Calculated properties

Crystal, System, Theory, Remark, ¹⁷O quadrupole coupling constant (C_Q) [MHz]
amorphous In-Ga-Zn oxide (In:Ga:Zn = 2:1:2), "O atom (bonded to 2 Ga and 2 Zn; 2.71 Å from the defect) at interstitial H (charge -1; as H on metal; nearest metals Zn at 1.7 Å, Ga at 2.0 Å, Zn at 2.0 Å, Ga at 3.1 Å and Zn at 3.2 Å)", HSE06 on r2SCAN geometries, such values missed their lab check; a learned potential made the glass; usually not the lowest form at this charge, 2.60